Relaxed structures from a DFT study of interstitial Mg at the threading edge (a-type) dislocation in AlN (P63mc)

They can include metastable forms and reference structures, such as a clean host or a free molecule. Learned potentials proposed many of the starting structures, and made any amorphous part.

The defect in the perfect supercell (Al336MgN336, charge +2), relaxed in r2SCAN:
673
Lattice="17.088 -18.8346 0 20.1949 18.8346 0 0 0 9.9566" pbc="T T T"
Al 18.641 -14.356 0.024
Al 1.576 -0.919 0.004
Al 35.734 -0.894 0.024
Al 3.138 1.785 0.004
Al 32.597 4.498 0.003
Mg 15.798 -16.296 0.892
N 15.567 -14.409 1.854
N 18.646 -14.346 1.926
N 21.752 -14.349 1.892
N 10.873 -11.659 1.884
N 13.985 -11.669 1.887
N 17.087 -11.663 1.893
N 20.2 -11.655 1.891
N 23.303 -11.659 1.887
N 9.319 -8.969 1.882
N 12.427 -8.969 1.883
N 15.535 -8.968 1.882
N 18.642 -8.968 1.886
N 21.75 -8.966 1.884
N 24.856 -8.969 1.883
N 7.767 -6.279 1.881
N 10.873 -6.277 1.881
N 13.981 -6.277 1.881
N 17.088 -6.277 1.881
N 20.196 -6.276 1.882
N 23.302 -6.277 1.881
N 26.408 -6.279 1.881
N 29.515 -6.28 1.883
N 6.215 -3.589 1.883
N 9.321 -3.587 1.881
N 12.428 -3.586 1.88
N 15.535 -3.586 1.879
N 18.642 -3.586 1.879
N 21.748 -3.586 1.879
N 24.855 -3.587 1.88
N 27.961 -3.588 1.882
N 31.068 -3.589 1.887
N 1.551 -0.882 1.904
N 4.664 -0.899 1.884
N 7.769 -0.897 1.883
N 10.875 -0.896 1.88
N 13.982 -0.895 1.879
N 17.088 -0.895 1.878
N 20.195 -0.896 1.878
N 23.301 -0.896 1.879
N 26.407 -0.896 1.88
N 29.515 -0.897 1.882
N 32.625 -0.895 1.893
N 35.728 -0.903 1.926
N 3.092 1.788 1.904
N 6.216 1.795 1.888
N 9.323 1.795 1.882
N 12.429 1.795 1.88
N 15.535 1.795 1.878
N 18.641 1.795 1.878
N 21.747 1.795 1.878
N 24.853 1.795 1.88
N 27.962 1.794 1.883
N 31.08 1.795 1.887
N 34.243 1.795 1.854
N 7.769 4.485 1.885
N 10.876 4.485 1.881
N 13.982 4.485 1.879
N 17.088 4.485 1.879
N 20.194 4.485 1.879
N 23.3 4.485 1.879
N 26.407 4.485 1.881
N 29.513 4.484 1.884
N 32.617 4.487 1.898
N 9.321 7.175 1.882
N 12.428 7.175 1.88
N 15.535 7.175 1.88
N 18.641 7.175 1.88
N 21.748 7.175 1.88
N 24.854 7.175 1.881
N 27.961 7.175 1.882
N 10.874 9.865 1.881
N 13.981 9.864 1.881
N 17.088 9.865 1.882
N 20.194 9.865 1.882
N 23.301 9.864 1.882
N 26.408 9.864 1.881
N 15.533 12.553 1.884
N 18.641 12.555 1.887
N 21.748 12.554 1.885
N 24.855 12.554 1.883
N 17.087 15.241 1.892
N 20.196 15.243 1.892
N 23.301 15.244 1.888
N 17.05 -17.019 2.188
Al 13.935 -15.221 2.525
Al 20.221 -15.246 2.488
Al 12.414 -12.54 2.482
Al 15.54 -12.549 2.475
Al 18.659 -12.532 2.488
Al 21.76 -12.55 2.481
Al 10.868 -9.857 2.473
Al 13.981 -9.85 2.474
Al 20.202 -9.852 2.477
Al 23.307 -9.861 2.474
Al 26.411 -9.865 2.472
Al 17.089 -9.848 2.478
Al 9.32 -7.171 2.471
Al 12.427 -7.166 2.471
Al 15.535 -7.163 2.471
Al 18.644 -7.164 2.473
Al 21.751 -7.168 2.472
Al 24.855 -7.174 2.471
Al 27.959 -7.178 2.471
Al 4.667 -4.492 2.474
Al 7.772 -4.486 2.471
Al 10.876 -4.48 2.47
Al 13.982 -4.477 2.469
Al 17.089 -4.477 2.469
Al 20.195 -4.478 2.47
Al 23.3 -4.482 2.47
Al 26.404 -4.487 2.47
Al 29.508 -4.492 2.473
Al 3.122 -1.802 2.474
Al 6.225 -1.799 2.474
Al 9.328 -1.793 2.471
Al 12.431 -1.791 2.469
Al 15.536 -1.789 2.468
Al 18.641 -1.79 2.468
Al 21.745 -1.791 2.468
Al 24.849 -1.794 2.469
Al 27.951 -1.799 2.471
Al 31.054 -1.804 2.478
Al 34.163 -1.822 2.489
Al 1.547 0.9 2.524
Al 4.676 0.889 2.474
Al 7.779 0.895 2.473
Al 10.881 0.898 2.47
Al 13.984 0.899 2.468
Al 17.088 0.899 2.468
Al 20.192 0.898 2.468
Al 23.296 0.897 2.469
Al 26.398 0.895 2.471
Al 29.501 0.89 2.474
Al 32.618 0.888 2.475
Al 6.228 3.589 2.478
Al 9.329 3.588 2.472
Al 12.432 3.588 2.47
Al 15.536 3.588 2.468
Al 18.64 3.588 2.468
Al 21.744 3.588 2.468
Al 24.847 3.587 2.47
Al 27.949 3.588 2.473
Al 31.047 3.591 2.482
Al 7.775 6.281 2.474
Al 10.878 6.278 2.471
Al 13.982 6.277 2.469
Al 17.087 6.276 2.469
Al 20.193 6.276 2.469
Al 23.298 6.277 2.469
Al 26.402 6.279 2.471
Al 29.506 6.283 2.474
Al 12.427 8.966 2.471
Al 15.534 8.965 2.471
Al 18.64 8.964 2.471
Al 21.747 8.965 2.471
Al 24.853 8.967 2.471
Al 27.958 8.971 2.471
Al 13.977 11.652 2.472
Al 17.086 11.651 2.474
Al 20.195 11.651 2.474
Al 23.303 11.653 2.473
Al 26.41 11.657 2.471
Al 15.526 14.336 2.477
Al 18.641 14.336 2.481
Al 21.754 14.337 2.478
Al 20.206 17.018 2.488
Al 17.181 -15.206 2.673
Al 35.74 0.795 2.673
N 13.98 -15.247 4.403
N 20.2 -15.239 4.386
N 12.425 -12.556 4.379
N 15.533 -12.56 4.373
N 21.75 -12.554 4.381
N 18.648 -12.547 4.386
N 10.874 -9.865 4.372
N 13.981 -9.86 4.37
N 17.087 -9.861 4.375
N 20.196 -9.86 4.376
N 23.301 -9.864 4.374
N 26.408 -9.866 4.371
N 9.322 -7.175 4.37
N 12.428 -7.171 4.37
N 15.535 -7.171 4.37
N 18.641 -7.171 4.371
N 21.748 -7.172 4.371
N 24.854 -7.175 4.37
N 27.96 -7.176 4.37
N 4.666 -4.491 4.372
N 7.771 -4.486 4.371
N 10.876 -4.483 4.369
N 13.982 -4.482 4.369
N 17.088 -4.482 4.369
N 20.194 -4.482 4.369
N 23.3 -4.483 4.369
N 26.406 -4.485 4.37
N 29.512 -4.487 4.372
N 3.12 -1.805 4.37
N 6.219 -1.797 4.374
N 9.324 -1.794 4.37
N 12.43 -1.793 4.368
N 15.535 -1.792 4.367
N 18.641 -1.792 4.367
N 21.747 -1.793 4.368
N 24.853 -1.794 4.369
N 27.958 -1.795 4.371
N 31.064 -1.796 4.375
N 34.171 -1.804 4.387
N 4.677 0.892 4.37
N 7.776 0.895 4.372
N 10.878 0.897 4.369
N 13.983 0.898 4.368
N 17.088 0.898 4.367
N 20.194 0.898 4.367
N 23.299 0.897 4.368
N 26.404 0.896 4.369
N 29.509 0.894 4.37
N 32.624 0.9 4.373
N 6.218 3.588 4.378
N 9.323 3.588 4.372
N 12.429 3.588 4.369
N 15.535 3.588 4.368
N 18.641 3.588 4.367
N 21.747 3.588 4.368
N 24.854 3.588 4.369
N 27.96 3.587 4.372
N 31.067 3.589 4.379
N 7.768 6.279 4.374
N 10.874 6.278 4.37
N 13.981 6.279 4.369
N 17.088 6.279 4.368
N 20.194 6.278 4.368
N 23.301 6.278 4.369
N 26.408 6.278 4.37
N 29.515 6.278 4.374
N 12.426 8.968 4.37
N 15.534 8.969 4.37
N 18.641 8.969 4.37
N 21.748 8.968 4.37
N 24.856 8.968 4.37
N 27.963 8.968 4.371
N 13.978 11.657 4.372
N 17.086 11.658 4.374
N 20.195 11.658 4.374
N 23.303 11.657 4.372
N 26.412 11.657 4.371
N 15.53 14.346 4.376
N 18.64 14.347 4.382
N 21.75 14.346 4.378
N 20.191 17.032 4.387
N 17.096 -15.22 4.543
N 1.57 0.887 4.463
N 35.71 0.876 4.543
Al 17.108 -17.053 5.006
Al 15.507 -14.316 5.009
Al 18.695 -14.311 5.014
Al 21.772 -14.341 4.973
Al 23.313 -11.652 4.966
Al 10.861 -11.649 4.965
Al 13.967 -11.638 4.956
Al 17.098 -11.641 4.963
Al 20.212 -11.64 4.972
Al 9.316 -8.964 4.961
Al 12.421 -8.956 4.959
Al 15.534 -8.954 4.962
Al 18.647 -8.955 4.963
Al 21.756 -8.959 4.963
Al 24.859 -8.966 4.961
Al 7.768 -6.279 4.96
Al 10.873 -6.272 4.959
Al 13.981 -6.269 4.959
Al 17.09 -6.268 4.96
Al 20.198 -6.27 4.96
Al 23.303 -6.274 4.96
Al 26.407 -6.279 4.96
Al 29.512 -6.285 4.961
Al 6.221 -3.593 4.962
Al 9.325 -3.586 4.96
Al 12.43 -3.583 4.958
Al 15.536 -3.581 4.958
Al 18.642 -3.582 4.958
Al 21.747 -3.584 4.958
Al 24.852 -3.587 4.959
Al 27.955 -3.592 4.96
Al 31.06 -3.6 4.963
Al 35.722 -0.963 5.015
Al 1.57 -0.943 4.958
Al 4.675 -0.905 4.963
Al 7.778 -0.898 4.961
Al 10.88 -0.895 4.959
Al 13.984 -0.893 4.957
Al 17.089 -0.893 4.957
Al 20.193 -0.894 4.957
Al 23.297 -0.896 4.958
Al 26.4 -0.899 4.959
Al 29.502 -0.903 4.962
Al 32.611 -0.915 4.963
Al 3.155 1.802 4.958
Al 6.236 1.793 4.963
Al 9.333 1.795 4.961
Al 12.434 1.796 4.958
Al 15.537 1.796 4.957
Al 18.64 1.795 4.957
Al 21.744 1.795 4.957
Al 24.846 1.794 4.958
Al 27.946 1.793 4.959
Al 31.043 1.794 4.956
Al 34.133 1.8 5.009
Al 7.78 4.488 4.964
Al 10.881 4.486 4.96
Al 13.984 4.485 4.958
Al 17.088 4.484 4.957
Al 20.192 4.484 4.957
Al 23.296 4.484 4.958
Al 26.398 4.486 4.96
Al 29.498 4.489 4.965
Al 32.595 4.499 4.981
Al 9.326 7.177 4.961
Al 12.43 7.174 4.959
Al 15.535 7.172 4.959
Al 18.64 7.172 4.959
Al 21.745 7.172 4.959
Al 24.85 7.174 4.959
Al 27.954 7.178 4.961
Al 10.875 9.864 4.96
Al 13.98 9.86 4.96
Al 17.086 9.859 4.961
Al 20.194 9.859 4.961
Al 23.301 9.86 4.96
Al 26.406 9.864 4.96
Al 15.53 12.544 4.964
Al 18.64 12.543 4.966
Al 21.75 12.544 4.964
Al 24.859 12.548 4.961
Al 17.079 15.222 4.973
Al 20.198 15.222 4.973
Al 23.313 15.229 4.963
N 1.568 -0.961 6.847
N 3.17 1.813 6.847
N 15.496 -14.31 6.905
N 18.669 -14.325 6.901
N 21.756 -14.345 6.874
N 10.869 -11.656 6.865
N 20.201 -11.651 6.874
N 23.305 -11.657 6.865
N 13.964 -11.638 6.854
N 17.096 -11.648 6.863
N 9.318 -8.967 6.86
N 12.42 -8.959 6.858
N 15.534 -8.963 6.862
N 18.646 -8.962 6.862
N 21.752 -8.965 6.863
N 24.856 -8.968 6.861
N 7.767 -6.279 6.86
N 10.871 -6.274 6.858
N 13.98 -6.274 6.859
N 17.089 -6.274 6.859
N 20.197 -6.274 6.859
N 23.303 -6.277 6.859
N 26.408 -6.279 6.859
N 29.514 -6.282 6.86
N 6.216 -3.591 6.862
N 9.321 -3.586 6.859
N 12.428 -3.585 6.858
N 15.535 -3.585 6.857
N 18.642 -3.585 6.857
N 21.749 -3.586 6.857
N 24.854 -3.587 6.858
N 27.96 -3.59 6.86
N 31.065 -3.595 6.863
N 4.663 -0.899 6.868
N 7.771 -0.896 6.861
N 10.876 -0.896 6.859
N 13.982 -0.895 6.857
N 17.088 -0.895 6.856
N 20.194 -0.895 6.856
N 23.3 -0.896 6.857
N 26.405 -0.897 6.859
N 29.51 -0.899 6.862
N 32.617 -0.91 6.863
N 35.722 -0.934 6.901
N 6.235 1.797 6.863
N 9.329 1.796 6.86
N 12.431 1.795 6.858
N 15.536 1.795 6.856
N 18.641 1.795 6.856
N 21.746 1.795 6.856
N 24.85 1.795 6.857
N 27.95 1.795 6.858
N 31.041 1.797 6.854
N 34.122 1.806 6.905
N 7.773 4.487 6.863
N 10.877 4.486 6.859
N 13.982 4.485 6.857
N 17.088 4.485 6.857
N 20.194 4.485 6.857
N 23.299 4.485 6.857
N 26.405 4.485 6.859
N 29.509 4.486 6.865
N 32.612 4.49 6.882
N 9.322 7.176 6.861
N 12.428 7.175 6.859
N 15.535 7.175 6.858
N 18.641 7.175 6.858
N 21.747 7.174 6.858
N 24.854 7.174 6.859
N 27.96 7.175 6.861
N 10.874 9.865 6.86
N 13.98 9.864 6.86
N 17.087 9.864 6.86
N 20.194 9.863 6.861
N 23.301 9.863 6.86
N 26.408 9.863 6.86
N 24.857 12.548 6.861
N 15.533 12.551 6.863
N 18.64 12.552 6.865
N 21.748 12.55 6.864
N 17.083 15.237 6.874
N 20.194 15.237 6.874
N 23.309 15.227 6.863
N 17.11 -17.054 7.053
Al 1.724 0.798 7.343
Al 17.085 -15.131 7.388
Al 15.521 -12.477 7.43
Al 26.411 -9.865 7.45
Al 13.971 -9.834 7.449
Al 9.32 -7.171 7.449
Al 12.424 -7.16 7.448
Al 15.535 -7.159 7.449
Al 18.645 -7.16 7.45
Al 24.855 -7.174 7.449
Al 27.959 -7.179 7.449
Al 7.773 -4.486 7.45
Al 10.876 -4.479 7.448
Al 13.982 -4.476 7.448
Al 17.089 -4.475 7.448
Al 20.195 -4.477 7.448
Al 23.3 -4.482 7.448
Al 26.403 -4.487 7.449
Al 9.329 -1.794 7.449
Al 12.432 -1.79 7.447
Al 15.536 -1.789 7.447
Al 18.641 -1.789 7.446
Al 21.745 -1.791 7.447
Al 24.847 -1.795 7.448
Al 27.948 -1.801 7.449
Al 35.627 0.841 7.389
Al 10.884 0.898 7.449
Al 13.985 0.899 7.447
Al 17.088 0.899 7.446
Al 20.192 0.899 7.446
Al 23.294 0.897 7.447
Al 26.392 0.895 7.448
Al 29.482 0.89 7.449
Al 32.547 0.868 7.43
Al 12.433 3.588 7.448
Al 15.536 3.588 7.447
Al 18.64 3.588 7.446
Al 21.744 3.587 7.447
Al 24.846 3.587 7.448
Al 27.946 3.588 7.45
Al 10.878 6.279 7.449
Al 13.982 6.277 7.448
Al 17.087 6.276 7.447
Al 20.193 6.276 7.447
Al 23.297 6.277 7.448
Al 26.401 6.279 7.449
Al 12.427 8.966 7.449
Al 15.533 8.964 7.449
Al 18.64 8.964 7.449
Al 21.747 8.964 7.449
Al 24.853 8.966 7.449
Al 27.958 8.97 7.45
Al 26.411 11.654 7.45
Al 13.949 -15.229 7.472
Al 20.228 -15.241 7.477
Al 12.413 -12.536 7.455
Al 18.658 -12.52 7.477
Al 21.762 -12.546 7.46
Al 10.867 -9.854 7.45
Al 23.307 -9.86 7.453
Al 17.094 -9.837 7.451
Al 20.203 -9.848 7.456
Al 21.751 -7.167 7.45
Al 4.673 -4.501 7.453
Al 29.505 -4.495 7.451
Al 3.138 -1.835 7.462
Al 6.229 -1.801 7.452
Al 31.047 -1.813 7.451
Al 34.153 -1.827 7.477
Al 4.712 0.891 7.462
Al 7.789 0.896 7.452
Al 6.233 3.59 7.456
Al 9.331 3.589 7.451
Al 31.044 3.589 7.455
Al 7.776 6.282 7.453
Al 29.504 6.284 7.452
Al 17.085 11.65 7.453
Al 20.194 11.65 7.453
Al 13.976 11.651 7.451
Al 23.304 11.651 7.451
Al 15.524 14.334 7.456
Al 18.639 14.333 7.46
Al 21.755 14.332 7.456
Al 20.205 17.009 7.477
Al 17.209 -17.111 9.056
N 17.031 -15.257 9.348
N 15.528 -12.448 9.328
N 26.407 -9.867 9.35
N 13.973 -9.839 9.35
N 9.322 -7.174 9.349
N 12.425 -7.165 9.348
N 15.535 -7.165 9.348
N 18.644 -7.166 9.349
N 21.747 -7.174 9.35
N 24.853 -7.176 9.349
N 27.959 -7.178 9.349
N 7.77 -4.486 9.349
N 10.875 -4.481 9.348
N 13.982 -4.479 9.347
N 17.088 -4.48 9.347
N 20.195 -4.481 9.347
N 23.299 -4.484 9.347
N 26.404 -4.487 9.348
N 9.324 -1.793 9.349
N 12.429 -1.792 9.347
N 15.535 -1.791 9.346
N 18.641 -1.791 9.346
N 21.746 -1.793 9.346
N 24.85 -1.795 9.347
N 27.953 -1.799 9.349
N 1.659 0.836 9.258
N 32.525 0.847 9.328
N 10.878 0.898 9.348
N 13.983 0.898 9.346
N 17.088 0.899 9.345
N 20.193 0.898 9.345
N 23.297 0.897 9.346
N 26.397 0.895 9.348
N 29.487 0.891 9.349
N 35.709 0.95 9.348
N 12.428 3.588 9.347
N 15.535 3.589 9.346
N 18.641 3.589 9.346
N 21.747 3.588 9.346
N 24.853 3.588 9.347
N 10.874 6.278 9.349
N 13.981 6.279 9.347
N 17.088 6.279 9.347
N 20.194 6.279 9.347
N 23.301 6.278 9.347
N 26.409 6.278 9.349
N 12.426 8.969 9.348
N 15.534 8.969 9.349
N 18.641 8.969 9.349
N 21.748 8.969 9.349
N 24.856 8.968 9.349
N 27.963 8.968 9.349
N 26.411 11.657 9.349
N 14.005 -15.262 9.396
N 20.178 -15.256 9.375
N 12.434 -12.556 9.358
N 18.628 -12.567 9.377
N 21.744 -12.559 9.359
N 10.875 -9.864 9.351
N 20.192 -9.866 9.356
N 23.3 -9.867 9.352
N 17.094 -9.843 9.352
N 4.666 -4.491 9.352
N 29.509 -4.491 9.35
N 3.117 -1.808 9.361
N 6.221 -1.797 9.35
N 31.052 -1.811 9.352
N 34.177 -1.777 9.377
N 4.678 0.896 9.361
N 7.775 0.896 9.352
N 6.212 3.587 9.356
N 9.321 3.588 9.35
N 27.96 3.586 9.35
N 31.071 3.581 9.358
N 7.766 6.278 9.352
N 29.517 6.277 9.352
N 13.98 11.659 9.35
N 17.088 11.661 9.352
N 20.194 11.66 9.352
N 23.302 11.659 9.351
N 15.533 14.352 9.356
N 18.641 14.355 9.359
N 21.748 14.351 9.356
N 20.195 17.059 9.376
Al 15.501 -14.164 9.843
Al 33.998 1.729 9.843
Al 23.309 -11.656 9.944
Al 10.861 -11.649 9.942
Al 13.95 -11.602 9.948
Al 9.315 -8.964 9.939
Al 21.754 -8.962 9.942
Al 24.858 -8.968 9.94
Al 12.416 -8.946 9.941
Al 15.534 -8.945 9.94
Al 18.652 -8.947 9.944
Al 7.768 -6.279 9.939
Al 10.871 -6.269 9.938
Al 13.98 -6.266 9.938
Al 17.09 -6.265 9.938
Al 20.199 -6.268 9.939
Al 23.302 -6.275 9.938
Al 26.406 -6.281 9.938
Al 29.51 -6.287 9.94
Al 6.221 -3.593 9.941
Al 9.324 -3.585 9.938
Al 12.429 -3.582 9.937
Al 15.536 -3.58 9.936
Al 18.642 -3.581 9.936
Al 21.748 -3.583 9.937
Al 24.851 -3.588 9.937
Al 27.953 -3.595 9.939
Al 31.055 -3.608 9.944
Al 4.678 -0.906 9.944
Al 7.778 -0.898 9.94
Al 10.88 -0.895 9.938
Al 13.984 -0.893 9.936
Al 17.089 -0.893 9.935
Al 20.193 -0.894 9.935
Al 23.296 -0.896 9.936
Al 26.396 -0.9 9.938
Al 29.494 -0.909 9.94
Al 6.236 1.795 9.947
Al 9.332 1.795 9.94
Al 12.433 1.796 9.937
Al 15.536 1.796 9.935
Al 18.64 1.795 9.935
Al 21.743 1.795 9.936
Al 24.842 1.794 9.937
Al 27.934 1.793 9.94
Al 31.003 1.791 9.948
Al 7.776 4.487 9.942
Al 10.879 4.486 9.938
Al 13.983 4.485 9.936
Al 17.088 4.484 9.936
Al 20.192 4.484 9.936
Al 23.296 4.485 9.936
Al 26.398 4.486 9.938
Al 29.498 4.489 9.942
Al 9.325 7.176 9.94
Al 12.429 7.174 9.938
Al 15.535 7.173 9.937
Al 18.64 7.172 9.937
Al 21.745 7.173 9.937
Al 24.85 7.174 9.938
Al 27.954 7.178 9.94
Al 10.874 9.863 9.939
Al 13.98 9.861 9.939
Al 17.087 9.86 9.939
Al 20.193 9.86 9.939
Al 23.3 9.861 9.939
Al 26.406 9.864 9.939
Al 15.532 12.547 9.942
Al 18.64 12.548 9.944
Al 21.749 12.548 9.942
Al 24.858 12.548 9.941
Al 23.311 15.228 9.947
Al 21.759 -14.347 9.951
Al 20.204 -11.652 9.951
Al 17.11 -11.607 9.954
Al 32.588 -0.943 9.954
Al 17.086 15.234 9.951
Al 20.197 15.236 9.951
